Simulation summary

r2SCAN run on ZrCuGa (Pnma), Li substituting for Cu, 1 in 8 finished: DOS near E_F (about ±0.4 eV) = 0.630 states/eV per atom
PBEsol+DMFT run on Al8RhIr2, film, in (001) orientation,, about 11 Å thick (on the ordered crystal's own axes), with Ti for the outermost Al finished: max. long-lived d moment (PM state) = 0.614 μ_B, max. instantaneous d moment = 1.735 μ_B, quasiparticle mass enhancement = 1.361
r2SCAN run on Pd3K3Rb3SiC5 (P31m), close pair finished: pair binding energy (negative = bound) = -0.745 eV
r2SCAN+rVV10 run on CdZnO2 (R3m), neutral Zn-on-Cd antisite (site 2 of 2), 32-atom cell, from the pure elements finished: formation enthalpy = -1.0 eV
HSE06 run on PdHfSi (Pnma), neutral hydrogen interstitial, 24-atom cell, from the pure elements (remark: doubtful: it includes the strain energy of another functional's geometry) finished: formation enthalpy = 0.3 eV
r2SCAN+D3(BJ)-ATM run on PtTiS4 (P-3m1), substitutional rhodium on the platinum site, 1 in 6 finished: calculated energy gap between occupied and unoccupied states = 0.000 eV
PBEsol+SOC run on PuOs2Si2 (I4/mmm), (100) surface, 8.2 Å film finished: γ_surf = 2.6 J/m²
HSE06 run on Zn3TeSe2 (I212121) (remark: doubtful: it includes the strain energy of another functional's geometry) finished: alloy formation enthalpy from the P6422 parent compounds ZnTe and ZnSe = 20.75 meV atom⁻¹
HSE06 run on AgIr2Mg6 (P-3m1), (11-20) surface, 4.5 Å film (remark: doubtful: it includes the strain energy of another functional's geometry) finished: γ_surf = 0.9 J/m²
DD-r2SCANH run on LiNbO3-type TiMgO3 (R3c), substitutional gallium on the titanium site, 1 in 8 finished: calculated width of the largest electronic gap close to E_F = 4.613 eV, calculated energy gap between occupied and unoccupied states = 0.000 eV, net spin magnetisation per cell = 1 μ_B, maximum spin magnetic moment on a single atom = 0.261 μ_B; vs observed: undoped TiMgO3 (geikielite, R-3): band gap 3.7 eV
TM run on AlV15 (Pm-3m), neutral boron interstitial, 32-atom cell, V-rich (remark: doubtful: it includes the strain energy of another functional's geometry) finished: formation enthalpy = 0.5 eV
PBEsol+U run on TiNa2O3 (C2/c), (001) surface, 10.0 Å film finished: ionization potential (IP) = 4.8 eV
r2SCAN+SOC run on Sn4GeTe5 (I4), (110) surface, 13.9 Å film finished: calculated E_g^dir = 0.934 eV
MACE-MPA-0 (machine-learned potential) run on BiNiIn (F-43m) (remark: without LO-TO splitting) finished: maximum zone-center phonon frequency (no LO-TO splitting) = 129 cm-1
PBEsol run on CuSrAs (P-6m2) finished: DOS near E_F (about ±0.4 eV) = 0.249 states/eV per atom, Voigt–Reuss–Hill shear modulus = 42.26 GPa, Young's modulus (Voigt–Reuss–Hill average) = 104.3 GPa, C11 = 148.5 GPa, C12 = 48.24 GPa, C13 = 27.10 GPa
PBEsol+DMFT run on MoSi7C8 (I-4m2), neutral C-on-Si antisite (site 2 of 2), 32-atom cell finished: max. long-lived d moment (PM state) = 1.316 μ_B, max. instantaneous d moment = 2.071 μ_B